DFT results

N on O's site in amorphous InGaZnO4 (cooled at 3 K/ps), at an O site originally bonded to Ga at 1.87 Å, Zn at 2.06 Å, In at 2.12 Å by HISS (remark: a learned potential made the glass; not checked against measurements, and a related check on crystals missed; one site in one model) => O vacancy filling energy relative to ½N2 (q = 0 empty, q = -1 filled, E_F at the CBM, negative if exothermic) -0.62 eV, O vacancy filling energy relative to ½N2 (q = +2 empty, q = -1 filled, E_F at the CBM, negative if exothermic) -1.45 eV